We ran DFT (r2SCAN) on an O atom (neighbours Ga at 1.86 Å (which has 4 O), Ga at 1.92 Å (4 O), In at 2.12 Å (5 O); 2.67 Å from the defect) at an O vacancy holding one H (charge +1; as H on metal; the missing O was bonded to 2 In, 1 Ga and 1 Zn; nearest metals In at 2.0 Å, Zn at 2.1 Å, In at 2.4 Å, Ga at 3.0 Å and Ga at 3.3 Å) in a-InGaZnO (In:Ga:Zn = 1:3:2) (remark: such values missed their lab check; a learned potential made the glass) and found that its ¹⁷O quadrupolar coupling constant C_Q is 4.41 MHz and its η_Q is 0.29.
When SiH₂Cl₂ adsorbed on Ni/Si-terminated NiSi(111) precovered with 1.9 Me-amd per nm² (1.54 nm² cell, Me-amd: N,N'-dimethylacetamidinate) is calculated with RPBE//rev-vdW-DF2 (remark: the same calculation in rev-vdW-DF2 missed its lab check on clean surfaces; an adsorbed state may be short-lived; the search may have missed a lower arrangement of the layer), the adsorption energy E_ads (negative = bound) is 0.08 eV.
When the aqueous equilibrium [Ni(C10H12N2O8)(H2O)]²⁻ ⇌ [Ni(C10H12N2O8)(OH)]³⁻ + H⁺ (ligand, in any protonation state: ethylenediaminetetraacetate) is calculated with ωB97M-V/SMD//B3LYP-D4 with no outer waters and a literature proton hydration energy (remark: this method missed its lab check; the method's mean absolute error on like measurements is 4.1 log units; a species may have a lower form), the negative base-10 logarithm of the acid dissociation constant at 25 °C is 16.8 and the ΔG° of reaction at 25 °C is 96.0 kJ mol⁻¹.
When an O atom (bonded to C, and to Cu of the surface; accepting an H bond from O) of intact adsorbed acetylacetone (enol) on bare Cu₂O (111) substrate (coverage 0.81 per nm²) is calculated with r2SCAN ΔSCF on r2SCAN+rVV10 geometries (remark: its lab check passed, but had no case like this; another termination may be more stable; the surface is metastable, as it has a lower form; includes a rearrangement of the slab; less sure, as electrons probably drifted into a level that the hole pulls down), the O 1s BE (vs. E_vac of the adsorbate-free surface, one-point calibration to experiment) is 537.50 eV, the O 1s relative binding energy (substrate line set to zero) is 1.77 eV and the final-state relaxation term in BE(O 1s) − BE(substrate O 1s) is 1.26 eV.
We ran harmonic transition-state theory on r2SCAN+rVV10//rev-vdW-DF2 on the reaction AlH3(N(CH3)3)* → AlH2(N(CH3)3)* + H* on Al-terminated Al3Ta(110) precovered with 17.9 Ta per nm² (1.4 nm² cell) (remark: the same calculation in rev-vdW-DF2 missed its lab check on clean surfaces' barriers; no saddle, as the path falls straight to the products; may be too fast, as any rise to the separated fragments isn't counted) and found that its log₁₀ of the surface reaction probability per collision from the gas phase at 300 °C is 0.0.
We ran harmonic transition-state theory on RPBE//rev-vdW-DF2 on the reaction Al(C2H5)* + H* → Al* + C2H6* on Al/Cu-terminated θ-CuAl2(101) and found that its 200 °C forward rate constant per site at unit coverages, log10(k/s⁻¹) is -3.6, its 300 °C forward rate constant per site at unit coverages, log10(k/s⁻¹) is -0.7, its 400 °C forward rate constant per site at unit coverages, log10(k/s⁻¹) is 1.3 and its log10 of the reverse reaction rate per site in s⁻¹ at unit coverages and 300 °C is -2.7.
We ran r2SCAN+rVV10 on r2SCAN geometries on Ca_i in Si-rich a-SiN:H with 13 at.% H (mean over cells' lowest sites) (remark: not checked against measurements; the glass is a bond-switching model; a charge between them is left out, as it didn't stay on the guest) and found that its (2+/0) thermodynamic transition level above the valence band edge is 1.12 eV.
We ran rev-vdW-DF2//r2SCAN+rVV10 on the ligand transfer F* + SiF2Cl2 → Cl* + SiF3Cl, which hands Cl to a top Hf atom (originally bonded to 5 F and 3 O) on fluorinated m-HfO₂(1̄11) with 18.3 F/nm² (1.31 nm² cell) (remark: not checked against measurements; the starting site has a lower form; the surface is metastable, as it has a lower form) and found that its initial-state adsorption energy E_ads (negative values indicate binding) is -0.35 eV, its reaction energy from the separated reactants to the adsorbed products, before desorption is 0.15 eV and its reaction energy from the separated reactants to the separated products, in the surface's lowest form found is -0.09 eV.